| Compound | System | Method | Remark | Length of the hop over the barrier [Å] | Largest net move of an atom of the glass in the hop over the barrier [Å] | Barrier of that single hop from its shallower side (at coarser settings) [eV] | Barrier of that single hop from its deeper side (at coarser settings) [eV] |
|---|---|---|---|---|---|---|---|
| OH-containing amorphous SiO2 (OH/Si molar ratio 1/6, cell composition Si36O75H6) | one H2O molecule, at one cell's bottleneck, in a ring of 12 Si and 12 O atoms, centred 2.13 Å from the nearest atom of the undisturbed glass, closest contact H to O 1.93 Å | r2SCAN+rVV10 | the glass is a bond-switching model; a lower path may be missing | 3.7 | 0.9 | 0.08 | 0.64 |
| a-SiO2 | one He atom, at one cell's bottleneck, in a ring of 9 Si and 9 O atoms, centred 2.24 Å from the nearest atom of the undisturbed glass, closest contact He to O 2.34 Å | r2SCAN+rVV10 | a learned potential made the glass | 5.2 | 0.0 | 0.22 | 0.23 |
| organosilicate glass (SiCOH) with CH3/Si = 2/3 (Si27C18O45H54 model) | one HCl molecule, at one cell's bottleneck, centred 1.82 Å from the nearest atom of the undisturbed glass, closest contact H to H 2.24 Å | r2SCAN+rVV10 | the glass is a bond-switching model; a lower path may be missing | 3.1 | 1.3 | 0.05 | 0.24 |
| Si32C16O48H32 model of organosilicate glass (SiCOH) in which one bridge in four is CH2 | one Ne atom, at one cell's bottleneck, in a ring of 8 Si, 2 C and 6 O atoms, centred 1.51 Å from the nearest atom of the undisturbed glass, closest contact Ne to H 2.34 Å | r2SCAN+rVV10 | the glass is a bond-switching model | 7.5 | 0.1 | 0.30 | 0.31 |
| organosilicate glass (SiCOH) with one methyl group to three Si (modelled as Si30C10O55H30) | one Xe atom, at one cell's bottleneck, centred 1.5 Å from the nearest atom of the undisturbed glass, closest contact Xe to H 2.81 Å | r2SCAN+rVV10 | the glass is a bond-switching model | 8.6 | 2.1 | 0.35 | 1.30 |
| phosphosilicate glass (P/Si molar ratio 0.125, simulated as Si32P4O74) | one Cl2 molecule, at one cell's bottleneck, in a ring of 9 Si and 9 O atoms, centred 1.74 Å from the nearest atom of the undisturbed glass, closest contact Cl to O 2.64 Å | r2SCAN+rVV10 | the glass is a bond-switching model | 2.0 | 0.6 | 0.05 | 0.41 |
| hydrogenated amorphous silicon carbonitride (a-SiCN:H, 39 at.% H, Si36N22C28H54 cell) | one NO molecule, at one cell's bottleneck, in a ring of 12 Si, 5 C and 7 N atoms, centred 1.37 Å from the nearest atom of the undisturbed glass, closest contact O to H 2.02 Å | r2SCAN+rVV10 | the glass is a bond-switching model; the search can miss sites where the gas takes an electron or reacts; the top is approximate, as no saddle converged | 7.1 | 0.1 | 1.29 | 1.35 |
| borophosphosilicate glass with three B and two P to 14 Si (modelled as Si28B6P4O75) | one Ne atom, at one cell's bottleneck, in a ring of 5 Si, 1 B, 1 P and 7 O atoms, centred 2.25 Å from the nearest atom of the undisturbed glass, closest contact Ne to B 2.47 Å | r2SCAN+rVV10 | the glass is a bond-switching model | 6.1 | 0.0 | 0.33 | 0.33 |
| amorphous Si2N2O | one Kr atom, at one cell's bottleneck, in a ring of 5 Si, 4 N and 1 O atoms, centred 2.04 Å from the nearest atom of the undisturbed glass, closest contact Kr to Si 2.46 Å | r2SCAN+rVV10 | a learned potential made the glass | 5.3 | 0.8 | 2.82 | 4.42 |
| a-SiOC (9 at.% C, H-free, Si42C10O64 supercell) | one Ar atom, at one cell's bottleneck, in a ring of 12 Si, 1 C and 11 O atoms, centred 2.79 Å from the nearest atom of the undisturbed glass, closest contact Ar to O 2.88 Å | r2SCAN+rVV10 | the glass is a bond-switching model; the top is approximate, as no saddle converged | 6.6 | 0.0 | 0.20 | 0.23 |
| a-Al2SiO5 | one He atom, at one cell's bottleneck, in a ring of 3 Al, 3 Si and 6 O atoms, centred 1.84 Å from the nearest atom of the undisturbed glass, closest contact He to O 2.15 Å | r2SCAN+rVV10 | a learned potential made the glass | 6.0 | 0.1 | 0.71 | 0.89 |
| amorphous GeS2 | one He atom, at one cell's bottleneck, in a ring of 9 Ge and 9 S atoms, centred 2.38 Å from the nearest atom of the undisturbed glass, closest contact He to S 2.76 Å | r2SCAN+rVV10 | a learned potential made the glass | 3.7 | 0.2 | 0.11 | 0.25 |